{"formula": "Cd2OS(010) surface", "sg": "Cm, No. 8", "case": "t_film = 9.7 Å", "xc": "HSE06", "calculated band gap [eV]": 1.97}
{"formula": "iron boride Fe7B3", "sg": "P63mc, No. 186", "case": "P replacing B, 1 of 12 replaced", "xc": "MACE-MPA-0 (machine-learned potential)", "substitutional energy [eV]": -0.01}